Simulation summary

1. Si(111) surface with each topmost Si atom capped by one CH3: HSE06 ΔSCF on r2SCAN+rVV10 geometries Si 2p3/2 binding energy (interior line, about 5 Å deep, referenced to the vacuum level, calibrated to one measured line) 103.15 eV
2. SiO2(101) (α-cristobalite, 4.9 F nm⁻²), surface Si atom (bonded to 4 O; 2.4 Å below the surface's top heavy atom; one of 4 alike): HSE06 ΔSCF on r2SCAN+rVV10 geometries (remark: its lab check passed, but had no case like this) Si 2p3/2 BE (vs. E_vac, one-point calibration to experiment) 109.87 eV, Si 2p3/2 chemical shift referenced to the substrate's own Si 2p3/2 line 0.03 eV